Compound  Symmetry  Case  Method  Remark  Result
wurtzite CoO(0001) with 5.7 bridging OH per nm² (a model of native cobalt oxide)  -  reaction C6H6N* + H2O → aniline + OH* at a full inhibitor layer of aniline (bound by aniline + OH* → C6H6N* + H2O; 3.6 per nm²), A = 1.40 nm², P = 10 Pa  transition-state theory on optB88-vdW//r²SCAN+rVV10  r2SCAN+rVV10 missed its lab check on layers' densities and losses; this method nearly closes the oxide's gap  Arrhenius desorption energy E_des of the gaseous product, T = 250 °C 1.06 eV; log10(k_des/s⁻¹) of the gaseous product at 250 °C 8.5; log10 of the reactive sticking probability at 250 °C -3.2
a-TiO₂ with a surface OH coverage of 4.1 per nm²  -  reaction [C2H5O]* + MoCl5 → Cl* + [C2H5O]MoCl4 at a full inhibitor layer of ethanol (bound by EtOH + OH* → C2H5O* + H2O; 4.1 per nm²), less one molecule per cell,, 1.46 nm² surface unit cell  optB88-vdW//r²SCAN+rVV10  not checked against measurements; from a constrained structure, not a true saddle; one patch of a glass that a learned potential made; the products lie above the transition state  transition-state level, with the zero of energy at the separated reactants -1.08 eV
gas-phase dissociative ionization e⁻ + 1-C4F8 → C2F5⁺ + C2F3 + 2 e⁻  -  parent molecule: octafluoro-1-butene  r²SCAN-D4//ωB97X-D3(BJ)  -  thermodynamic threshold energy at 0 K 13.54 eV
polar orthorhombic HfO₂ (space group 29) with a cation-site C fraction of 6.25%  -  mechanically free, single Hf₃₀C₂O₆₄ SQS, monodomain, long axis as 1, polarization as 3, sign of P taken from the fluorite reference  HSE06  not checked against measurements  elastic constant C11 335 GPa; elastic constant C22 375 GPa; elastic constant C33 387 GPa; elastic constant C23 123 GPa; elastic constant C13 101 GPa; elastic constant C12 120 GPa
isolated neutral Al–Sn atom pair  -  lowest-energy state found, with respect to the isolated atoms  scalar-relativistic MP2  not checked against measurements  interaction energy at a separation of 2 Å 0.355 eV; interaction energy at a separation of 2.2 Å -1.229 eV; interaction energy at a separation of 2.4 Å -1.988 eV
gas-phase ion-pair formation e⁻ + SnMe2(OH)2 → SnMe(OH)2⁺ + CH3⁻ + e⁻  -  -  ωB97M-V//ωB97X-D3(BJ)  not checked against measurements  thermodynamic threshold energy at 0 K 10.07 eV
interstitial H atom beneath the PtSi(011) surface with Si termination  -  axes b < a < c, 1.3 H atoms/nm², most stable site 2.37 to 4.73 Å deep  rev-vdW-DF2  this method missed its lab check on pure metals; reference state: run without spin, though it may be magnetic  energy relative to adsorbed H 2.02 eV
dried a-SiO₂ slab with a free OH coverage of 1.4 nm⁻² and strained Si exposed at the surface  -  Hf atom (bonded to 3 N and 5 C, and to O of the surface) of intact adsorbed HfCp(NMe2)3, adsorbed at an areal density of 0.69/nm²  r²SCAN ΔSCF on r²SCAN+rVV10 geometries  not checked against measurements; one small patch, and a learned potential made the glass; the surface is metastable, as it has a lower form; partly dissociated, with a bond stretched by over 18%; less sure for a transition metal in a compound  ΔE_B(Hf 4f7/2) vs. gas-phase CpHf[N(CH3)2]3 (Hf bonded to 3 N and 5 C) 1.97 eV; initial-state part of the Hf 4f7/2 shift (relative to Hf bonded to 3 N and 5 C in gaseous HfCp(NMe2)3) 2.63 eV; final-state (screening) part of the Hf 4f7/2 shift (relative to Hf bonded to 3 N and 5 C in gaseous HfCp(NMe2)3) -0.66 eV
YF₃ bulk  Pnma  etch reaction YF3(s) + 2 pyridine(g) → YF3(py)2(g) (py = pyridine)  rev-vdW-DF2//r²SCAN+rVV10  only r2SCAN+rVV10 has a lab check's verdict  energy of the overall reaction per atom removed 1.69 eV
one Zr atom on free-standing graphene with a divacancy whose 4 rim atoms are replaced by O  -  -  rev-vdW-DF2 on r²SCAN+rVV10 geometries  not checked against measurements; leaving the opening costs more  penetration barrier through the sheet from the landing site 1.33 eV
IrAl  Pm-3m  (211) surface  optB88-vdW//rev-vdW-DF2  not checked against measurements  E_vac − E_F 4.8 eV
*CH₂CH → *C₂H₂ + *H on t-MoSi₂(112) (tetragonal phase, Si-terminated)  -  -  r²SCAN+rVV10//rev-vdW-DF2  not checked against measurements  energy change of the surface reaction, each species adsorbed on its own -0.23 eV
gas-phase dissociative electron attachment e⁻ + SiMe(SiH3) → Si(SiH3)⁻ + CH3  -  -  PBE0-D3(BJ)//ωB97X-D3(BJ)  not checked against measurements  thermodynamic threshold energy at 0 K 1.13 eV
amorphous InGaZnO_x (In/Ga/Zn molar ratio 1/3/6)  -  O atom (bonded to 2 Ga and 1 Zn; 2.90 Å from the defect) at an O vacancy holding one H (charge -1; as H on metal; the missing O was bonded to 1 In, 1 Ga and 1 Zn; nearest metals Ga at 2.1 Å, Zn at 2.3 Å, Zn at 3.1 Å, In at 3.4 Å and Zn at 3.5 Å)  r²SCAN  such values missed their lab check; a learned potential made the glass; it may ionize in a larger cell; metals trap two of the electrons, and in HSE06 such forms are almost never as stable as charge +1  NQCC C_Q for ¹⁷O 4.46 MHz; quadrupolar asymmetry parameter η_Q 0.58
amorphous InGaZnO_x (In/Ga/Zn molar ratio 2/1/2)  -  O atom (bonded to 3 In and 1 Zn at 1.89 to 2.29 Å), no defects, quench #1  LAK on r²SCAN geometries  such values missed their lab check; a learned potential made the glass; the sign means little, as η is near 1  NQCC C_Q for ¹⁷O -1.28 MHz
non-crystalline InGaZnO₄ formed by cooling at 3 kelvin per picosecond  -  O atom (neighbours Ga at 1.86 Å (which has 4 O), Zn at 2.02 Å (4 O), Zn at 2.08 Å (4 O), Zn at 2.17 Å (4 O); 2.56 Å from the defect) at an O vacancy (charge +2; the missing O was bonded to 1 In and 2 Ga; nearest metals Ga at 2.4 Å, Zn at 2.7 Å, Ga at 2.7 Å, In at 2.8 Å and Zn at 2.8 Å)  HSE06 on r²SCAN geometries  such values missed their lab check; a learned potential made the glass  NQCC C_Q for ¹⁷O 3.20 MHz; quadrupolar asymmetry parameter η_Q 0.70